Relaxed structures from a DFT study of these cases:
- bulk polar (Pca21) Hf0.5Zr0.5O2; ordered alloy, stress-free
- bulk rock-salt TiN; stress-free
- a shorted capacitor of polar (Pca21) Hf0.5Zr0.5O2 (001) between Ti-ended TiN(111) electrodes; 8 cation planes thick, ordered alloy, rock-salt TiN strained to fit the film, abrupt single-domain model

They can include metastable forms, forms that only their symmetry keeps from distorting, and reference structures, such as a clean host or a free molecule. Many lattices were held, and may come from another functional. Learned potentials proposed many of the starting structures, and made any amorphous part.

A periodic stack of film and electrode (21 Hf, 30 N, 99 O, 6 Ta, 40 Ti and 21 Zr atoms), relaxed in r2SCAN+rVV10 with its third lattice vector free:
217
Lattice="5.2453 0 0 0.0046 15.1053 0 1.209 1.6015 29.9048" pbc="T T T"
Hf 5.213 9.903 0.031
Zr 2.583 12.563 0.052
O 0.806 1.479 0.709
O 3.463 5.897 0.671
O 0.831 6.565 0.72
O 3.426 0.802 0.795
O 3.482 10.949 0.772
O 0.843 11.532 0.777
O 4.092 3.466 1.063
O 1.454 3.91 1.074
O 4.116 8.531 1.108
O 1.457 13.939 1.135
O 1.478 8.933 1.224
O 4.131 13.578 1.202
Hf 0.206 2.512 2.433
Zr 2.835 4.885 2.432
Hf 0.238 7.567 2.486
Zr 2.848 9.924 2.519
Hf 0.227 12.597 2.502
Zr 2.845 14.945 2.516
O 4.594 0.858 3.238
O 1.949 1.543 3.179
O 4.6 5.876 3.171
O 1.972 6.571 3.182
O 4.628 10.902 3.226
O 1.995 11.625 3.206
O 3.889 3.511 3.666
O 1.246 3.894 3.671
O 3.915 8.528 3.709
O 3.914 13.566 3.747
O 1.259 13.968 3.732
O 1.271 8.929 3.751
Zr 2.506 2.515 4.986
Hf 5.131 4.862 4.973
Zr 2.51 7.548 5.021
Hf 5.137 9.897 5.027
Zr 2.513 12.589 5.041
Hf 5.13 14.936 5.024
O 3.363 0.803 5.693
O 0.749 1.525 5.718
O 3.377 5.831 5.672
O 0.741 6.556 5.702
O 3.367 10.862 5.69
O 0.741 11.597 5.725
O 4.09 3.487 6.231
O 1.443 3.896 6.232
O 4.082 8.517 6.262
O 1.439 8.924 6.275
O 4.084 13.561 6.281
O 1.437 13.967 6.273
Hf 5.471 2.533 7.521
Zr 2.847 4.871 7.522
Hf 5.472 7.564 7.536
Zr 2.844 9.907 7.553
Hf 5.472 12.602 7.551
Zr 2.848 14.944 7.553
O 4.618 0.831 8.233
O 1.986 1.562 8.209
O 4.617 5.858 8.222
O 1.993 6.593 8.196
O 4.624 10.887 8.222
O 1.998 11.639 8.201
O 3.919 3.497 8.777
O 1.276 3.904 8.781
O 3.923 8.526 8.792
O 1.275 8.935 8.803
O 3.924 13.568 8.808
O 1.281 13.977 8.802
Hf 5.133 4.862 10.047
Zr 2.515 2.518 10.059
Zr 2.511 7.556 10.067
Hf 5.124 9.899 10.067
Zr 2.506 12.586 10.081
Hf 5.136 14.931 10.066
O 3.368 0.796 10.731
O 3.367 5.825 10.721
O 0.737 6.569 10.744
O 3.34 10.841 10.695
O 0.711 11.627 10.718
O 0.741 1.538 10.753
O 4.09 3.488 11.316
O 1.442 3.899 11.32
O 4.069 8.515 11.323
O 1.429 8.934 11.33
O 4.079 13.56 11.336
O 1.429 13.977 11.329
Hf 5.489 2.539 12.581
Zr 2.86 4.866 12.584
Hf 5.477 7.578 12.578
Zr 2.845 9.907 12.603
Hf 5.472 12.598 12.593
Zr 2.86 14.931 12.595
O 2.037 11.695 13.14
O 2.021 1.579 13.236
O 2.006 6.6 13.232
O 4.66 10.828 13.167
O 4.645 0.824 13.276
O 4.638 5.849 13.258
O 3.953 3.492 13.844
O 3.938 8.494 13.846
O 1.306 3.907 13.869
O 1.279 8.937 13.868
O 3.937 13.561 13.871
O 1.3 13.998 13.851
Zr 2.552 2.498 15.094
Hf 5.148 4.896 15.082
Zr 2.516 7.515 15.106
Hf 5.082 9.889 15.074
Zr 2.471 12.575 15.081
Hf 5.152 14.96 15.108
O 3.194 10.71 15.473
O 5.823 11.733 15.493
O 3.332 5.77 15.729
O 0.708 6.621 15.743
O 3.37 15.866 15.733
O 0.775 1.581 15.757
O 4.131 3.52 16.393
O 4.031 8.464 16.411
O 1.375 8.967 16.418
O 4.044 13.527 16.403
O 1.415 14.02 16.4
O 1.462 3.902 16.453
Ta 2.833 9.906 17.487
Ta 5.472 12.563 17.485
Ta 5.558 2.538 17.6
Ta 2.93 4.766 17.621
Ta 2.975 14.832 17.641
Ta 5.579 7.624 17.65
O 4.624 10.803 17.72
O 2.03 11.696 17.705
O 1.884 6.397 18.032
O 4.57 15.949 18.014
O 1.876 1.307 18.306
O 4.519 5.978 18.306
O 3.834 3.186 18.757
O 3.813 8.733 18.838
O 1.185 13.748 18.843
Ti 4.6 10.571 19.797
Ti 1.974 11.97 19.797
Ti 1.911 2.956 19.863
Ti 4.564 1.498 20.005
Ti 4.524 4.6 20.027
Ti 1.951 5.993 20.022
Ti 1.996 8.979 20.034
Ti 4.611 13.581 20.01
Ti 4.584 7.448 20.143
Ti 1.96 15.128 20.094
N 2.853 1.52 21.142
N 5.435 3.013 21.143
N 5.448 9.028 21.124
N 2.875 10.512 21.11
N 5.502 12.047 21.096
N 2.826 13.545 21.097
N 5.425 15.104 21.12
N 2.813 4.49 21.183
N 5.495 5.996 21.192
N 2.793 7.485 21.181
Ti 1.088 1.501 22.316
Ti 3.686 2.996 22.345
Ti 3.733 9.032 22.338
Ti 1.088 10.547 22.269
Ti 3.712 12.03 22.258
Ti 1.117 13.578 22.297
Ti 3.753 15.073 22.335
Ti 1.073 4.511 22.353
Ti 3.727 6.028 22.385
Ti 1.115 7.485 22.387
N 4.6 10.531 23.53
N 1.982 12.032 23.511
N 4.595 13.544 23.514
N 1.961 15.084 23.547
N 4.571 1.5 23.555
N 1.953 3.005 23.575
N 4.588 4.503 23.593
N 1.966 6.005 23.611
N 4.59 7.524 23.606
N 1.965 9.034 23.571
Ti 5.456 12.039 24.744
Ti 2.819 1.476 24.792
Ti 5.469 2.994 24.817
Ti 2.831 4.509 24.833
Ti 2.845 7.523 24.847
Ti 5.468 9.026 24.833
Ti 2.858 10.535 24.777
Ti 2.848 13.568 24.757
Ti 5.433 15.095 24.758
Ti 5.449 6.01 24.864
N 3.744 12.053 25.919
N 1.115 13.555 25.924
N 6.292 1.486 25.998
N 3.689 2.991 26.006
N 1.118 4.518 26.035
N 1.074 7.532 26.038
N 3.708 9.031 26.017
N 1.085 10.535 25.995
N 3.697 15.065 25.95
N 3.733 5.999 26.082
Ti 2.026 12.03 27.026
Ti 4.614 13.538 27.007
Ti 1.959 15.088 27.047
Ti 4.485 1.465 27.117
Ti 1.895 2.997 27.143
Ti 4.635 4.449 27.133
Ti 1.992 6.048 27.125
Ti 4.534 10.569 27.128
Ti 4.596 7.531 27.169
Ti 1.985 9.04 27.17
O 5.535 12.116 28.202
O 2.916 13.583 28.202
O 5.452 2.851 28.364
O 5.326 15.106 28.441
O 2.662 16.497 28.393
O 2.657 10.636 28.488
Hf 6.304 16.597 29.836
Zr 3.748 4.055 29.879
Hf 6.376 6.541 29.889
Zr 3.727 9.124 29.867

A periodic stack of film and electrode (21 Hf, 30 N, 99 O, 6 Ta, 40 Ti and 21 Zr atoms), relaxed in r2SCAN+rVV10 with its third lattice vector free:
217
Lattice="5.2453 0 0 0.0046 15.1053 0 -2.2404 -7.1072 29.9368" pbc="T T T"
Ta 2.326 7.406 0.195
Ta 2.428 12.548 0.203
O 3.389 10.895 0.628
O 3.618 0.984 0.726
O 0.778 6.468 0.728
O 3.372 6.051 0.843
O 0.821 11.499 0.758
O 3.937 8.595 1.019
O 1.304 8.929 1.012
O 3.9 13.434 1.043
O 1.488 3.746 1.136
O 1.031 1.241 1.174
O 4.095 3.641 1.19
O 1.426 13.829 1.192
Zr 2.653 0.093 2.311
Zr 2.718 4.88 2.444
Hf 0.007 7.548 2.375
Zr 2.661 9.981 2.423
Hf 0.03 12.724 2.43
Hf 0.186 2.574 2.522
O 1.799 6.625 3.151
O 4.404 11.03 3.168
O 1.791 11.645 3.178
O 4.398 1.001 3.28
O 4.416 5.989 3.294
O 1.807 1.548 3.449
O 3.706 8.638 3.63
O 1.048 8.966 3.605
O 3.694 13.728 3.627
O 3.769 3.591 3.749
O 1.137 3.987 3.733
O 1.04 14.018 3.699
Zr 2.364 7.602 4.925
Hf -0.252 10.006 4.915
Zr 2.376 12.71 4.92
Hf -0.261 -0.049 4.961
Hf -0.258 4.942 5.009
Zr 2.399 2.611 5.082
O 3.244 5.956 5.739
O 0.628 6.619 5.737
O 3.252 10.997 5.663
O 0.626 11.65 5.716
O 3.279 0.939 5.807
O 0.617 1.585 5.822
O 3.963 -1.441 6.221
O 1.327 -1.07 6.235
O 3.972 8.639 6.192
O 1.328 8.999 6.185
O 3.965 3.611 6.297
O 1.307 3.981 6.284
Zr 2.7 10.025 7.449
Zr 2.695 -0.079 7.521
Zr 2.692 4.976 7.538
Hf 0.08 7.673 7.471
Hf 0.094 12.693 7.479
Hf 0.073 2.605 7.557
O 4.46 11.02 8.236
O 1.839 11.702 8.225
O 4.427 0.954 8.332
O 1.829 1.62 8.275
O 4.452 6.014 8.276
O 1.81 6.669 8.258
O 3.763 -1.438 8.788
O 1.107 -1.055 8.788
O 3.751 3.624 8.797
O 1.118 3.985 8.8
O 3.756 8.66 8.75
O 1.117 9.028 8.755
Hf -0.24 4.979 10.024
Zr 2.388 7.667 10.018
Hf -0.249 10.003 10.005
Zr 2.368 12.695 10.042
Hf -0.274 -0.086 10.066
Zr 2.386 2.579 10.065
O 0.588 1.611 10.771
O 3.27 5.997 10.79
O 0.656 6.624 10.846
O 3.263 10.997 10.776
O 0.63 11.659 10.773
O 3.268 0.936 10.88
O 1.296 -1.063 11.326
O 3.959 3.637 11.278
O 1.314 3.98 11.316
O 3.989 8.641 11.315
O 1.341 9.013 11.315
O 3.929 -1.44 11.352
Hf 0.059 2.643 12.533
Zr 2.705 4.98 12.547
Hf 0.084 -2.434 12.553
Hf 0.129 7.677 12.571
Zr 2.742 10.013 12.568
Zr 2.67 -0.115 12.688
O 1.755 1.638 13.173
O -0.745 10.966 13.343
O 1.847 11.688 13.328
O -0.781 6.032 13.392
O 1.825 6.629 13.416
O -0.918 1.097 13.557
O 1.028 -1.052 13.829
O 3.801 3.645 13.752
O 1.181 3.945 13.844
O 3.831 -1.563 13.868
O 3.838 8.61 13.876
O 1.218 9.028 13.879
Zr 2.463 2.4 14.955
Hf -0.186 4.92 15.046
Zr 2.295 -2.301 15.099
Hf -0.248 9.955 15.107
Hf -0.545 -0.108 15.174
Zr 2.405 7.666 15.158
O 3.671 -3.799 16.01
O 0.857 1.304 15.972
O 1.027 -3.773 16.069
O 1.118 6.23 16.1
O 3.751 6.304 16.132
O 3.786 3.791 16.159
O 0.853 -1.305 16.331
O 1.174 3.697 16.368
O 1.093 8.797 16.406
O 3.764 8.813 16.403
O 3.627 1.316 16.465
O 3.586 -1.337 16.581
Zr 2.114 0.095 17.218
Hf -0.281 -2.755 17.408
Hf -0.244 2.668 17.435
Zr 2.453 5.024 17.427
Hf -0.168 7.41 17.374
Zr 2.427 10.108 17.532
O 0.622 -4.376 18.657
O 3.274 -3.125 18.668
O 0.711 1.306 18.693
O 3.263 2.986 18.668
O 0.579 -1.555 18.868
O 3.181 -0.046 18.949
Ti -1.129 -4.597 19.99
Ti 1.547 3.001 19.986
Ti -1.162 4.487 19.96
Ti 1.431 6.046 19.987
Ti -1.212 7.513 20.046
Ti 1.393 9.082 20.031
Ti 1.524 -3.072 20.051
Ti -1.205 -1.574 20.103
Ti 1.423 -0.043 20.136
Ti -1.204 1.483 20.071
N -0.272 2.987 21.127
N 2.327 4.511 21.133
N -0.306 6.017 21.089
N 2.284 7.54 21.09
N -0.331 9.019 21.147
N 2.328 -4.577 21.18
N -0.282 -3.061 21.157
N 2.314 -1.549 21.208
N -0.326 -0.046 21.193
N 2.317 1.489 21.175
Ti 3.184 2.995 22.342
Ti 0.556 4.508 22.302
Ti 3.191 6.003 22.304
Ti 0.575 7.513 22.32
Ti 3.171 9.017 22.33
Ti 0.527 -4.573 22.37
Ti 3.179 -3.056 22.384
Ti 0.6 -1.557 22.377
Ti 3.206 -0.034 22.358
Ti 0.588 1.497 22.354
N -1.177 -4.575 23.591
N 1.444 -3.072 23.599
N -1.167 -1.556 23.596
N 1.443 -0.027 23.592
N -1.176 1.503 23.574
N 1.437 3.003 23.581
N -1.172 4.506 23.557
N 1.431 6.013 23.562
N -1.18 7.522 23.57
N 1.441 9.03 23.584
Ti 2.37 -4.558 24.807
Ti -0.277 -3.075 24.835
Ti 2.314 -1.535 24.838
Ti -0.341 -0.014 24.803
Ti 2.321 1.464 24.823
Ti -0.327 3.005 24.832
Ti 2.321 4.519 24.81
Ti -0.348 6.014 24.8
Ti 2.312 7.507 24.829
Ti -0.3 9.035 24.818
N 3.179 -6.079 25.994
N 0.535 -4.553 26.012
N 3.186 -3.05 25.985
N 0.603 -1.531 26.025
N 3.231 -0.029 25.982
N 0.553 1.466 26.011
N 3.151 3.002 25.994
N 0.56 4.515 26.023
N 3.21 6.01 25.972
N 0.584 7.495 26.006
Ti -1.164 -1.552 27.067
Ti 1.568 -0.016 27.131
Ti -1.228 1.525 27.096
Ti -1.236 4.498 27.112
Ti 1.544 6.016 27.133
Ti -1.171 7.511 27.083
Ti 1.385 -6.021 27.166
Ti -1.292 -4.54 27.235
Ti 1.457 -3.099 27.241
Ti 1.459 2.97 27.166
O 2.393 -1.582 28.309
O -0.222 0.03 28.286
O 2.351 7.552 28.296
O -0.324 -6.076 28.395
O -0.317 -2.992 28.413
O 2.299 1.416 28.393
O 2.285 4.479 28.395
O -0.222 5.983 28.363
O -0.675 2.978 28.47
Ta -2.204 -6.08 29.457
Ta -2.136 -3.008 29.539
Ta 0.751 -4.524 29.612
Ta 2.814 2.933 29.67
